crystal; symmetry; system; method; remark; result
monoclinic ZrO2; P21/c; Ga on Zr's site next to Si on Zr's site, charge -1, C1 symmetry, local vibrational mode: the 3rd highest of 3; PBEsol at r2SCAN's lattice; "its lab check passed, but had no case like this; may lie within the host's longitudinal optical band"; harmonic wavenumber ν̃ 817 cm-1
SiO2(101) (α-cristobalite, 4.9 single silanols/nm²); -; band of the antisymmetric Hf-O stretch of O bonded to C and Hf (one mode per cell) at the reacting site after the step O-Hf(OMe)3* → O-HfH(OMe)2* + H2C=O (earlier: Hf(OMe)4 monomer binds at O-H and loses OMe as MeOH), simulation cell of 1.6 nm²; r2SCAN+rVV10; "such values missed their lab check in r2SCAN+rVV10; the product may have lower forms; less sure, as it couples to atoms that were held"; "band position (harmonic approximation) 470 cm-1; harmonic frequency ω of the deuterated analog (D for H) 463 cm-1"
zinc blende GaAs; -; N–Sn defect pair (N_As–Sn_Ga), charge 0, C3v symmetry, local vibrational mode: the highest of 2, 2-fold degenerate; RPBE at r2SCAN's lattice; -; harmonic frequency calculated in the 64-atom host supercell with one k-point 447 cm-1
clean Al(111); -; band of the C-H stretch of CH bonded to two C and Ru (5 modes per cell) at the reacting site after the step RuCp2 → Ru(C5H5)* + C5H5*, simulation cell of 1.1 nm²; rev-vdW-DF2; "such values missed their lab check in r2SCAN+rVV10; the product may have lower forms"; mean harmonic wavenumber weighted by IR intensity 3143 cm-1
4H-SiC; P63mc; S on C's site next to interstitial F, 4H polytype, charge +1, Cs symmetry, local vibrational mode: the only one found about its light atoms, mostly of atoms other than the defect's F, in a phonon gap; RPBE at r2SCAN's lattice; "its lab check passed, but had no case like this; further local modes may be missing"; harmonic wavenumber ν̃ 705 cm-1
O/Mo(110) (2×1), 0.5 ML in threefold hollow sites; -; gain peak (mostly the antisymmetric deformation of CH3 bonded to Si) in the infrared difference spectrum (after less before, reacting groups only, field normal to the surface, 20 cm-1 line width) of the step SiMe3(NMe2) → SiMe3* + NMe2*, simulation cell of 1.1 nm²; r2SCAN+rVV10; "such values missed their lab check in r2SCAN+rVV10; the product may have lower forms"; band position (harmonic approximation) 1448 cm-1
zinc blende Si0.5Ge0.5; -; B–P defect pair (B_Ge–P_Ge), an ordered alloy, charge 0, Cs symmetry, local vibrational mode: the 2nd highest of 10; r2SCAN; -; "harmonic wavenumber ν̃ 594 cm-1; harmonic frequency calculated in the 64-atom host supercell with one k-point 602 cm-1; harmonic local-mode frequency with boron-10 substituted for the defect's boron-11 atom 618 cm-1"
hexagonal La2O3; P-3m1; Y on La's site next to interstitial H, charge -1, Cs symmetry, local vibrational mode: the highest of 4; PBEsol at r2SCAN's lattice; -; harmonic frequency calculated in the 70-atom host supercell with one k-point 970 cm-1
Si(001)-2×1 with all other surface sites capped by H; -; band of the antisymmetric Ge-H stretch of GeH3 bonded to Ge (2 modes per cell) at the reacting site after the step Ge2H6(g) → Ge2H5* + H* (at the two atoms of one dimer (bare Ge and bare Ge)), simulation cell of 2.4 nm²; rev-vdW-DF2; the product may have lower forms; mean harmonic wavenumber weighted by IR intensity 2072 cm-1
clean Rh(111); -; band of the antisymmetric C-H stretch of CH3 bonded to O (2 modes per cell) at the reacting site before the step OMe* → O* + CH3* (earlier: OMe is adsorbed alone), simulation cell of 1.0 nm²; PBEsol; such values missed their lab check in r2SCAN+rVV10; mean harmonic wavenumber weighted by IR intensity 3027 cm-1
corundum (Al2O3); -; C–Si defect pair (C_Al–Si_Al), charge -1, C1 symmetry, local vibrational mode: the 2nd highest of 5; RPBE at r2SCAN's lattice; its lab check passed, but had no case like this; harmonic wavenumber ν̃ 1044 cm-1
hydroxylated (001)-oriented monoclinic HfO2 surface with 7.6 × 10¹⁴ bridging OH/cm²; -; band of the O-H stretch of hydrogen-bonded OH bonded to two Hf (one mode per cell) at the reacting site after the step O-H* + O-MoO2Cl* → (O)2MoO2* + HCl (earlier: MoO2Cl2 binds at O-H and loses Cl as HCl), simulation cell of 1.1 nm²; r2SCAN+rVV10; "such values missed their lab check in r2SCAN+rVV10; the product may have lower forms"; "band position (harmonic approximation) 3006 cm-1; harmonic frequency ω of the deuterated analog (D for H) 2192 cm-1"
wurtzite ZnO; -; N–Si defect pair (N_O–Si_Zn), charge +1, Cs symmetry, local vibrational mode: the 3rd highest of 10, mainly a stretch of O-Si; HSE06 at r2SCAN's lattice; its lab check passed, but had no case like this; harmonic wavenumber ν̃ 777 cm-1
molybdenite (MoS2); P63/mmc; C–C defect pair (C_S–C_S), 2H polytype, at the measured lattice, charge -1, D3h symmetry, local vibrational mode: the 4th highest of 5, shared by the defect's C and C; r2SCAN; may lie within the host's longitudinal optical band; "harmonic wavenumber ν̃ 495 cm-1; harmonic vibrational frequency with carbon-13 substituted for both of the defect's carbon-12 atoms 485 cm-1"
β-Si3N4(0001) with 6.0 NH2 and 6.0 NH per nm²; -; "band of the rock of CH3 bonded to C (mixed with the twist of CH2 bonded to C and Si; one mode per cell) at the reacting site after the step N-H* + Si(nPr)(OMe)3 → N-Si(nPr)(OMe)2* + MeOH, 1.5 nm² cell"; PBEsol; "such values missed their lab check in r2SCAN+rVV10; the product may have lower forms"; band position (harmonic approximation) 1182 cm-1
amorphous InGaZnO4 with a surface OH density of 6.9 nm⁻²; -; band of the torsion of OH bonded to Ga (one mode per cell) at the reacting site before the step O-H* + SiH3(NiPr2) → O-SiH3* + HNiPr2, simulation cell of 1.2 nm²; r2SCAN+rVV10; "such values missed their lab check in r2SCAN+rVV10; one small patch, and a learned potential made the glass"; "band position (harmonic approximation) 520 cm-1; harmonic frequency ω of the deuterated analog (D for H) 376 cm-1"
bixbyite In2O3; -; N–Zn defect pair (N_O–Zn_In), charge +4, C1 symmetry, further mode above the host's phonon bands: the 3rd highest of 3 calculated, largest on an O with 4 In as neighbours; r2SCAN; the defect has a further local mode, which wasn't calculated; harmonic wavenumber ν̃ 645 cm-1
O/Ru(0001) at θ = 1/4 ML, hcp hollow sites, (2×2); -; "band of the skeletal bend at C bonded to three C, Pt and Ru (mixed with the C-C stretch of CH2 bonded to C and Ru; rock of CH2 bonded to C and Ru; the highest in wavenumber of 4 such; one mode per cell) at the reacting site after the step Pt(MeCp)Me3 → C9H15Pt* + H* (Pt(MeCp)Me3 dissociates at a C-H bond of the ring's methyl), simulation cell of 1.0 nm²"; PBEsol; "such values missed their lab check in r2SCAN+rVV10; the product may have lower forms"; band position (harmonic approximation) 623 cm-1
NH2/H-terminated AlN(10-10) (one NH2 on each surface Al, one H on each surface N); -; band of the antisymmetric N-H stretch of NH2 bonded to Hf (2 modes per cell) at the reacting site after the step N-H* + N-Hf(NH2)3* → (N)2Hf(NH2)2* + NH3 (earlier: HfCl4 binds at N-H and loses Cl as HCl, then NH3 replaces the grafted group's Cl with NH2, releasing HCl (three times)), simulation cell of 0.9 nm²; PBEsol; the product may have lower forms; mean harmonic wavenumber weighted by IR intensity 3481 cm-1
wurtzite GaN; P63mc; Al–B defect pair (Al_Ga–B_Ga), charge +1, Cs symmetry, local vibrational mode: the 7th highest of 10 found about its light atoms, in a phonon gap; r2SCAN; "its lab check passed, but had no case like this; further local modes may be missing"; "harmonic wavenumber ν̃ 413 cm-1; harmonic local-mode frequency with boron-10 substituted for the defect's boron-11 atom 416 cm-1"
tetragonal SrTiO3; I4/mcm; vacancy of Ti next to interstitial H, charge -3, C1 but nearly Cs symmetry, local vibrational mode: the only one, mainly a stretch of O-H; RPBE at r2SCAN's lattice; the perfect host has unstable modes in r2SCAN; harmonic wavenumber ν̃ 3537 cm-1
3C-GaP; -; Mg–H defect pair (Mg_Ga–H_i), charge 0, Cs symmetry, local vibrational mode: the highest of 6, mainly a stretch of P-H; r2SCAN; "the cell may be too small; rough, as the stretch pulls hard on its neighbours"; "harmonic wavenumber ν̃ 2527 cm-1; harmonic frequency calculated in the 64-atom host supercell with one k-point 2443 cm-1; harmonic frequency with the defect's H replaced by D 1810 cm-1"
wurtzite BeO; -; F–H defect pair (F_O–H_i), charge -2, Cs symmetry, local vibrational mode: the 3rd highest of 3; RPBE at r2SCAN's lattice; -; harmonic frequency calculated in the 104-atom host supercell with one k-point 1597 cm-1
clean W(110); -; "band of the bend of CH bonded to two C and Ru (the 2nd highest in wavenumber of 6 such; one mode per cell) at the reacting site after the step RuCp2 → Ru(C5H5)* + C5H5*, simulation cell of 1.1 nm²"; PBEsol; "such values missed their lab check in r2SCAN+rVV10; the product may have lower forms"; band position (harmonic approximation) 1224 cm-1
bare Ir(111); -; "band of the in-plane vibration of H bonded to three Ir (the higher in wavenumber of 2 such; one mode per cell) at the reacting site after the step Ru(EtCp)2 → C14H17Ru* + H* (Ru(EtCp)2 dissociates at a C-H bond of an ethyl's CH3), 1.0 nm² cell"; PBEsol; "such values missed their lab check in r2SCAN+rVV10; the product may have lower forms"; band position (harmonic approximation) 734 cm-1